Task: estimate the r²SCAN+D3(BJ) result for AsSBr [P6<sub>3</sub>mc].
Answer: formation energy -0.37 eV/atom